Simulation summary

* orthorhombic In4SiS3 [Pmmm]: LDA electronic DOS in a window of about ±0.4 eV centered on the Fermi energy 0.303 states/eV per atom
* PdSn [Pnma]: MN15-L electronic DOS in a window of about ±0.4 eV centered on the Fermi energy 0.239 states/eV per atom
* rhombohedral HfNb3O8 [R-3m], -2% biaxial strain in the (0001) plane: r2SCAN electronic DOS in a window of about ±0.4 eV centered on the Fermi energy 0.909 states/eV per atom
* orthorhombic FePtPd3Ir3 [Pmm2], spins up-up-down: r2SCAN electronic DOS in a window of about ±0.4 eV centered on the Fermi energy 0.983 states/eV per atom, near-EF spin polarization 1.26 %, largest on-site spin moment 3.484 Bohr magnetons
* PbHgTe2 [C2/m]: r2SCAN electronic DOS in a window of about ±0.4 eV centered on the Fermi energy 0.307 states/eV per atom
* monoclinic Sn2S2SeTe [P2_1/m]: AM05 electronic DOS in a window of about ±0.4 eV centered on the Fermi energy 0.182 states/eV per atom
* trigonal TaW3S7Se [P3m1]: GFN1-xTB (tight binding) electronic DOS in a window of about ±0.4 eV centered on the Fermi energy 0.330 states/eV per atom
* orthorhombic Sc6Zn4CdSi [Cmmm]: HSE06 electronic DOS in a window of about ±0.4 eV centered on the Fermi energy 0.490 states/eV per atom
* orthorhombic UIrPb2 [Immm]: LDA (VWN) electronic DOS in a window of about ±0.4 eV centered on the Fermi energy 1.713 states/eV per atom, near-EF spin polarization 42.51 %, largest on-site spin moment 2.393 Bohr magnetons
* tetragonal CrRh2Pb [I4/mmm], +2% biaxial strain in the (001) plane: r2SCAN electronic DOS in a window of about ±0.4 eV centered on the Fermi energy 0.619 states/eV per atom, largest on-site spin moment 3.451 Bohr magnetons, elastic strain energy 6.791 meV/atom, direction-averaged in-plane stress σip (positive for tension) 3.287 GPa
* orthorhombic TaNb5P6 [Amm2], -1% biaxial strain in the (100) plane: PBEsol electronic DOS in a window of about ±0.4 eV centered on the Fermi energy 0.297 states/eV per atom, elastic strain energy 2.980 meV/atom, direction-averaged in-plane stress σip (positive for tension) -3.026 GPa
* Ca2LuPt7P3 [I-4m2]: r2SCAN electronic DOS in a window of about ±0.4 eV centered on the Fermi energy 0.294 states/eV per atom
* tetragonal Mg2Pt9Ni [P4/mmm]: PBEsol electronic DOS in a window of about ±0.4 eV centered on the Fermi energy 0.965 states/eV per atom, shear modulus (VRH average) 93.39 GPa, Young's modulus (Voigt–Reuss–Hill average) 247.0 GPa, C11 313.9 GPa, C12 191.8 GPa, C13 188.3 GPa
* orthorhombic Ta2InSe2S2 [Imm2]: N12 electronic DOS in a window of about ±0.4 eV centered on the Fermi energy 0.432 states/eV per atom
* monoclinic C16H8Br8GaS4Se8 [C2/c]: r²SCAN+D3(BJ) electronic DOS in a window of about ±0.4 eV centered on the Fermi energy 0.069 states/eV per atom
* hexagonal TiNi5 [P6_3/mmc]: HSE06 electronic DOS in a window of about ±0.4 eV centered on the Fermi energy 0.749 states/eV per atom
* WTiMo2S8 [Imm2], +2.4% uniaxial strain along [001]: rev-vdW-DF2 electronic DOS in a window of about ±0.4 eV centered on the Fermi energy 0.301 states/eV per atom, elastic strain energy 5.678 meV/atom, axial stress under uniaxial loading (tensile positive) 4.362 GPa
* Ir2Pd2CoNi3Si4 [Pmm2]: PBEsol electronic DOS in a window of about ±0.4 eV centered on the Fermi energy 0.561 states/eV per atom, relative energy E_rel (reference: Fmm2 ordering) 3.739 meV/atom
* monoclinic HfSnSe2Te2 [Pm], -1% biaxial strain in the (001) plane: LDA electronic DOS in a window of about ±0.4 eV centered on the Fermi energy 0.329 states/eV per atom
* orthorhombic Zn5SnSe4Te2 [Pmm2]: BLYP electronic DOS in a window of about ±0.4 eV centered on the Fermi energy 0.314 states/eV per atom
* monoclinic YMn3Ga9 [C2/m]: r2SCAN electronic DOS in a window of about ±0.4 eV centered on the Fermi energy 0.427 states/eV per atom, near-EF spin polarization -26.18 %, largest on-site spin moment 3.255 Bohr magnetons
* monoclinic VMo2PtTe8 [P2/m]: rev-vdW-DF2 electronic DOS in a window of about ±0.4 eV centered on the Fermi energy 0.654 states/eV per atom, near-EF spin polarization 17.87 %, largest on-site spin moment 1.518 Bohr magnetons
* monoclinic Mo2Sn3Se10 [C2/m]: rev-vdW-DF2 electronic DOS in a window of about ±0.4 eV centered on the Fermi energy 0.533 states/eV per atom
* trigonal NbMo3Se7Te [P3m1], +2% biaxial strain in the (0001) plane: r²SCAN+D3(BJ) (remark: doubtful: the average over energy may be far from the value at the Fermi level itself, and can even change the other way) electronic DOS in a window of about ±0.4 eV centered on the Fermi energy 0.239 states/eV per atom